Simulation summary

Task: estimate the HSE06 hybrid DFT result for dangling bond on a Si atom bonded to three Si, with added SH, near the interface of HfSiO4 on Si(001) (0.6 Å into the Si from interface 2, the lower (001) face of Si against HfSiO4) (remark: one site in one model; the site was built around H, so may be tight; a lower structure may be missing; its depth differs with its charge; not checked against measurements).
Answer: passivation reaction energy (negative if exothermic) exchanging atoms with orthorhombic S8 and H2 molecules (Fermi level at mid-gap of Si) -1.56 eV and passivation reaction energy (negative if exothermic) from H2S, releasing 1/2 H2 (Fermi level at mid-gap of Si) -1.13 eV